First-principles data

At the DFT-r2SCAN level, ZnCdS2 (Pmmm) (3 + 3 superlattice) shows a computed band gap of 0.19 eV.